{"formula": "W on Mo's site in a stack of monoclinic HfO2(010) between Mo(110) electrodes with 5.6 more O per nm²", "case": "at interface 1 in the electrode's terminating plane, bound to 9 Mo + 2 O, defect density 9.4×10¹³ per cm²", "xc": "LAK", "remark": "one site in one model", "Bader charge of the W atom [e]": 0.41}